Computed values

With r2SCAN with a full core hole, we obtain for an O atom (neighbours Ga at 1.86 Å (which has 4 O), Zn at 1.93 Å (4 O), In at 2.28 Å (5 O), In at 2.63 Å (4 O); 2.73 Å from the defect) at an O vacancy (charge 0; the missing O was bonded to 2 In and 2 Zn; nearest metals In at 1.8 Å, In at 2.2 Å, Zn at 2.4 Å, Zn at 3.0 Å and Zn at 3.4 Å) in amorphous mixed oxide of indium, gallium and zinc in the atomic proportions 1:1:4 (remark: such values missed their lab check; a learned potential made the glass; it may ionize in a larger cell) an O K-edge XAS onset shift vs. the same atom in the defect-free structure of -0.66 eV and a centre-of-gravity shift of the O K-edge absorption spectrum with respect to the same atom in the defect-free cell of -0.46 eV.
Calculations on an O atom (of a hydroxyl; neighbours Ga at 1.93 Å (which has 4 O), Ga at 1.95 Å (5 O); H at 0.978 Å; 0.98 Å from the defect) at interstitial H (charge +1; as a hydroxyl; nearest metals Ga at 2.4 Å, Ga at 2.5 Å, Zn at 2.7 Å, Ga at 3.0 Å and Ga at 3.1 Å) in amorphous InGaZnO4 with r2SCAN with half a core hole (remark: such values missed their lab check; a learned potential made the glass) yield an O K-edge XAS onset shift vs. the same atom in the defect-free structure of 2.40 eV and a centre-of-gravity shift of the O K-edge absorption spectrum with respect to the same atom in the defect-free cell of 1.20 eV.
With LAK with a full core hole on r2SCAN geometries, we obtain for an O atom (neighbours Ga at 1.88 Å (which has 4 O), Zn at 2.07 Å (4 O), In at 2.25 Å (6 O), In at 2.37 Å (5 O); 2.31 Å from the defect) at an O vacancy (charge +2; the missing O was bonded to 2 In and 1 Zn; nearest metals In at 2.1 Å, In at 2.4 Å, Zn at 2.7 Å, Ga at 3.1 Å and Zn at 3.4 Å) in amorphous In-Ga-Zn oxide (In:Ga:Zn = 2:1:2) (remark: such values missed their lab check; a learned potential made the glass) an O K-edge XAS onset shift vs. the same atom in the defect-free structure of -1.04 eV and a centre-of-gravity shift of the O K-edge absorption spectrum with respect to the same atom in the defect-free cell of -0.42 eV.
With LAK with a full core hole on r2SCAN geometries, we obtain for an O atom (neighbours Ga at 1.81 Å (which has 4 O), Zn at 1.90 Å (5 O), In at 2.23 Å (6 O); 3.4 Å from the defect) at an O vacancy (charge 0; the missing O was bonded to 2 In and 1 Ga; nearest metals In at 1.7 Å, In at 2.3 Å, Ga at 2.4 Å, Ga at 3.1 Å and Zn at 3.5 Å) in amorphous mixed oxide of indium, gallium and zinc in the atomic proportions 3:1:2 (remark: such values missed their lab check; a learned potential made the glass; it may ionize in a larger cell) an O K-edge XAS onset shift vs. the same atom in the defect-free structure of -0.27 eV and a centre-of-gravity shift of the O K-edge absorption spectrum with respect to the same atom in the defect-free cell of 0.22 eV.